CoPtNi3 (R3m) by PBEsol => calculated band gap 0.0 eV